DFT results

crystal	space group	system	functional	remark	result
an extra Ni atom in amorphous SrTiO3	-	charge +1, Fermi level at mid-gap, mean over cells' lowest sites	PBEsol on r²SCAN geometries	not checked against measurements; a learned potential made the glass	heat of solution relative to bulk Ni 0.90 eV; E_sol (ref. free Ni atom) -4.56 eV
cubic NiSi2	Fm-3m, No. 225	Ag_Ni center, rich limits set by the pure elements or spontaneous vacancies, ignoring other compounds	r2SCAN	not checked against measurements	Ag impurity formation energy in the Ni-rich limit, referenced to bulk Ag 3.26 eV; Ag impurity formation energy in the Si-rich limit, referenced to bulk Ag 2.92 eV
an extra Y atom in amorphous sp²-bonded BN	-	charge +3, Fermi level at mid-gap, mean over cells' lowest sites	DD-PBE0 on r²SCAN geometries	not checked against measurements; the glass is a bond-switching model; the glass settled further in some cells	E_sol (ref. free Y atom) -5.06 eV
hexagonal Co	P6_3/mmc, No. 194	F at a vacancy trap site, ferromagnetic, F next to 9 Co, including the vacancy's formation, F taken from HF with release of H2	PBEsol on rescaled RPBE geometries	not checked against measurements	solution energy without ZPE correction 3.73 eV; dissolution energy with RPBE zero-point correction 3.64 eV
interstitial Sc in 42% H a-SiC:H	-	charge 0, mean over cells' lowest sites	PBEsol on r²SCAN geometries	not checked against measurements; the glass is a bond-switching model; charge or spin leaves the guest in some cells	heat of solution relative to bulk Sc 0.39 eV; E_sol (ref. free Sc atom) -4.15 eV
cubic WN	Pm-3m, No. 221	Zr_i center	PBEsol on r²SCAN geometries	not checked against measurements	heat of solution of Zr from bulk zirconium -1.61 eV
hexagonal NbB2	P6/mmm, No. 191	O_i center, most stable site, O next to 2 B, O taken from H2O with release of H2	r²SCAN+rVV10 on rescaled r²SCAN geometries	not checked against measurements; the real crystal is probably full of vacancies, unlike this ideal one	solution energy without ZPE correction 4.08 eV; impurity solution energy after r2SCAN zero-point correction 3.91 eV
IrSi	Pnma	S trapped at a vacancy of Ir, S next to 4 Si and 1 Ir, including the vacancy's formation, S taken from H2S with release of H2, removed Ir referred to the pure element	r2SCAN	not checked against measurements	solution energy without ZPE correction 2.67 eV; E_sol (with ZPE) 2.59 eV
hexagonal Ti5Si3	P6_3/mcm, No. 193	Ga_Ti center, the lowest of the inequivalent sites	PBEsol on r²SCAN geometries	not checked against measurements	solution energy of Ga relative to bulk Ga and bulk Ti 1.64 eV
Ti2CN	I41/amd	F trapped at a vacancy of Ti, F next to 5 Ti and 1 C, host C displaced off the lattice sites, including the vacancy's formation, F taken from HF with release of H2, removed Ti referred to the pure element	RPBE on rescaled r²SCAN geometries	not checked against measurements	solution energy without ZPE correction 5.14 eV; impurity solution energy after r2SCAN zero-point correction 5.08 eV
hexagonal Os	P6_3/mmc, No. 194	C at a vacancy trap site, C next to 5 Os, including the vacancy's formation, C taken from CH4 with release of H2	r²SCAN+rVV10 on rescaled r²SCAN geometries	not checked against measurements	solution energy without ZPE correction 6.05 eV; impurity solution energy after r2SCAN zero-point correction 5.49 eV
hexagonal WC	P-6m2, No. 187	Pd_W center, rich limits set by the pure elements or spontaneous vacancies, ignoring other compounds	r2SCAN	not checked against measurements	Pd impurity formation energy in the W-rich limit, referenced to bulk Pd 3.73 eV; Pd impurity formation energy in the C-rich limit, referenced to bulk Pd 3.27 eV